DFT results

With GGA-PBEsol, we obtain for AlB₃SbAs₃ (space group Pm) (remark: doubtful) an electron effective mass of 0.29 m0.
Calculations on Ag₂ZnGeS₂Se₂ (space group Fmm2) with mBJ yield an electron effective mass of 0.23 m0.